Simulation summary

When calcium-site zirconium (Zr_Ca) in CaYNi2As2 (P-3m1, #164) (1 out of 4) is calculated with LDA (remark: doubtful: it includes the strain energy of another functional's geometry), the energy of substitution is 0.08 eV.

We ran r²SCAN on a neutral Sb vacancy (site 4 of 4) in Ga3AlSb4 (Pm) (32-atom cell, from the pure elements) and found that its formation energy is 3.62 eV.

When the (10-10) surface of CaCu2Si (P63/mmc) (10.5 Å film) is calculated with r²SCAN, the mean nearest-neighbour (NN) spacing is 2.492 angstrom, the slab thickness d between the centres of the outermost atoms is 9.110 angstrom and the minimum nearest-neighbour distance is 2.321 angstrom.

When Ca4BiTe2Br (Cccm, #66) is calculated with HSE (remark: doubtful: it includes the strain energy of another functional's geometry), the ΔH_f is -1.63 eV per atom.

When zirconium-site strontium (Sr_Zr) in ZrSi2 (C2/c, #15) (1 out of 10) is calculated with HSE12s, the DOS near E_F (about ±0.4 eV) is 0.167 states/eV per atom.

We ran HSE12 on a 2D form of InGaSe3 (P21/m, #11) (N = 3 layers) (remark: doubtful) and found that its conduction band minimum below the vacuum level is 4.11 eV.

When a PtZn3(100) slab (Pmmn, #59) (6.5 Å thick film) is calculated with optB88-vdW (remark: doubtful), the electron work function is 4.58 eV.

When KSnH (P-1, #2) is calculated with HSE, the theoretical maximum gap around the Fermi energy is 0.887 eV and the theoretical HOMO-LUMO gap is 0.887 eV.

We ran LDA on cobalt-site titanium (Ti_Co) in B2 CoFe (1 out of 16) (remark: doubtful) and found that its DOS near E_F (about ±0.4 eV) is 1.077 states/eV per atom, its electron spin polarization in an energy window around E_F is -63.99 %, its total spin magnetic moment of the cell is 64.4 μB and its largest local magnetic moment (spin contribution) is 2.514 μB.

We ran GGA-PBEsol on palladium-site lithium (Li_Pd) in Zr2PdAu3 (P4mm, #99) (1 out of 4) and found that its DOS near E_F (about ±0.4 eV) is 0.453 states/eV per atom.

We ran PBEsol+DMFT on the (11-20) surface of NaLiCuF6 (P312) (10.1 Å film) and found that its maximum dynamically screened moment of a d shell in the paramagnetic state is 1.586 μB and its maximum instantaneous local moment of a d shell is 1.686 μB.

When titanium-site tin (Sn_Ti) in L10 TiAl (1 out of 16) is calculated with r2SCAN+SOC, the DOS near E_F (about ±0.4 eV) is 0.743 states/eV per atom.

We ran HSE on germanium-site antimony (Sb_Ge) in Y5Ge3 (P63/mcm, #193) (1 out of 12) and found that its DOS near E_F (about ±0.4 eV) is 0.439 states/eV per atom.

When ordered CaAuMg1.5Zn0.5Ga (C2, #5) is calculated with PET-MAD-S 1.6 (machine-learned potential), the bulk modulus K is 56 GPa.

When a thin film exposing the (110) face of VFeGa (ca. 10 Å thick) is calculated with optB88-vdW, the theoretical band gap is 0.00 eV.

When IrInO4 (P2/c, #13) is calculated with HSE (remark: doubtful), the theoretical direct band gap is 0.288 eV.